## TaWNiAl (F-43m, No. 216)
EAM (force field) results
remark: without LO-TO splitting
maximum zone-center phonon frequency (no LO-TO splitting): 249 cm-1